Simulation summary

BeK₂Se₂ (Ibam, no. 72) was studied in r²SCAN+rVV10, where its average volume per atom equals 26 A^3/atom.